At the PBEsol+D3(BJ) level, lithium indium telluride (LiInTe2) (space group P3m1) shows a m_h* (harmonic average over directions) of 0.384 m₀. According to rVV10, Mg4SbPN6 (space group Cm) has a m_h* (harmonic average over directions) of 1.420 m₀. According to MS1, AgCd2GaTe4 (space group I-42m) has a m_h* (harmonic average over directions) of 0.172 m₀. At the optB88-vdW level, BaSr2CaSe3S (space group Pm) shows a m_h* (harmonic average over directions) of 0.448 m₀ and an energy relative to the composition-weighted average of BaSr2CaSe4 and BaSr2CaS4 in their P2/m forms of 10.86 meV atom⁻¹. According to r2SCAN, Cu2AlGaO4 (copper aluminum gallium oxide) (space group P-3m1) (superlattice with 1/1 periodicity) (remark: doubtful: two programs disagree under PBEsol) has a m_h* (harmonic average over directions) of 4.147 m₀. According to r2SCAN, Ba2HfPdO6 (barium hafnium palladium oxide) (space group Fm-3m) (remark: doubtful) has a m_h* (harmonic average over directions) of 2.684 m₀. According to PBEsol+D3(BJ), CsKAuP (cesium potassium gold phosphide) (space group P21/m) has a m_h* (harmonic average over directions) of 1.296 m₀. At the r²SCAN+D3(BJ)-ATM level, Na5LiO6 (space group R32) shows a m_h* (harmonic average over directions) of 2.890 m₀ and a highest Γ-point phonon frequency of the simulation cell of 769.1 cm-1. According to PBEsol, In4LiI5 (indium lithium iodide) (space group R-3m) has a m_h* (harmonic average over directions) of 0.258 m₀. According to r²SCAN-L, K2PdS2 (potassium palladium sulfide) (space group Cmc21) (remark: doubtful) has a m_h* (harmonic average over directions) of 1.803 m₀. According to MS1, BaPtSeO6 (space group P312) has a m_h* (harmonic average over directions) of 4.602 m₀. According to rSCAN, SrZrO2S (space group P4mm) has a m_h* (harmonic average over directions) of 1.065 m₀. According to r2SCAN, Mg2Hg4Se5S (space group Cm) has a m_h* (harmonic average over directions) of 0.244 m₀, a highest Γ-point phonon frequency of the simulation cell of 339.9 cm-1 and an energy relative to the composition-weighted average of MgHg2S3 and MgHg2Se3 in their Cmc21 forms of -4.376 meV atom⁻¹. According to AM05, ScGaAl2N4 (space group R3m) has a m_h* (harmonic average over directions) of 0.746 m₀. According to PBEsol, calcium selenate (CaSeO4) (space group I-4) (remark: doubtful) has a m_h* (harmonic average over directions) of 7.018 m₀. According to r2SCAN, SrMgAsH (space group P3m1) has a m_h* (harmonic average over directions) of 0.473 m₀.